DFT-PBE run on orthorhombic BaSi2 (space group Pnma), neutral Ba vacancy (9-fold site), 24-atom cell, Ba-rich finished: formation energy = 4.19 eV